First-principles data

ZrRu3B2 (space group No. 191) / r2SCAN meta-GGA / net magnetization 0.00 μB per atom
Ni2RhCu6 (space group P-6m2) / r2SCAN meta-GGA / net magnetization 0.00 μB per atom